Calculated properties

1. 2H-WSe2: PW91 theoretical band gap 0.86 eV [experiment: band gap = 1.2 eV (2H, bulk, indirect)]
2. rhombohedral Pb6MgSe7 (lead magnesium selenide) (space group R-3m): BLYP theoretical band gap 0.45 eV
3. orthorhombic In2Al2AsPSb2 (space group Pmm2), -4.5% uniaxial strain along [100]: PBE0 (remark: doubtful: the run may have ended in a false, metastable or unconverged electronic or spin state) theoretical smallest direct gap 0.508 eV
4. cubic MgIn3 intermetallic (space group Pm-3m): PET-OMat-S (machine-learned potential) volume 25.3 Å³ per atom